Simulation summary

AgAuRhY in Pmmm, orthorhombic was studied in HSEsol (remark: doubtful), where its DOS near E_F (about ±0.4 eV) equals 0.148 states/eV per atom.
Within DFT-r2SCAN, the (010) surface of Ba2Y2O5 in C2/m (4.3 Å film) is found to have an E_vac − E_CBM of 0.75 eV.